hexagonal La2O3 (P-3m1), F_O–Zr_La complex, charge +1, spin 1/2, on the O site with 6 La at a mean 2.73 Å, about C1 symmetry, nucleus: La with 7 O at 2.37 to 2.97 Å, 3.57 Å from the atom with the most spin by DFT-HSE06 (remark: hardly checked against measurements for such a metal; the isotropic part lacks core polarization) => isotropic hyperfine constant a_iso of ¹³⁹La -7.61 MHz, b(¹³⁹La) (A∥ = a_iso + 2b) 4.89 MHz
HfO4Zr (Pc), La_Hf–H_i complex, polar orthorhombic phase, Hf and Zr in alternate (001) planes, charge -1, spin 1/2, about C1 symmetry, nucleus: La with 8 O at 2.23 to 2.96 Å and 1 H at 2.46 Å, part of the defect, 3.43 Å from the atom with the most spin by DFT-HSE06 (remark: hardly checked against measurements for such a metal; this charge is never the stable one; the isotropic part lacks core polarization) => isotropic hyperfine constant a_iso of ¹³⁹La -8.18 MHz, b(¹³⁹La) (A∥ = a_iso + 2b) 4.68 MHz